Computed values

compound & symmetry & method & total magnetic moment per atom [μB per atom] \\
\hline
CaNi$_{2}$Al$_{2}$ & I4/mmm & PBEsol & 0.00 \\
Na$_{2}$PdC$_{2}$ & P-3m1 & r2SCAN & 0.00 \\
Fe$_{2}$Ge & Pbcm & r2SCAN & 1.66 \\
LiPtSb & F-43m & PBEsol & 0.00 \\
CsZn4Sb3 & P-43m & r2SCAN & 0.00 \\
WC-type ZrSe & - & r²SCAN+rVV10 & 0.00 \\
Ca$_{3}$Sc$_{2}$Zr$_{3}$O$_{12}$ & Ia-3d & r2SCAN & 0.00 \\
Li$_{2}$Ca$_{3}$Hf$_{8}$N$_{12}$ & R-3m & r²SCAN+rVV10 & 0.00 \\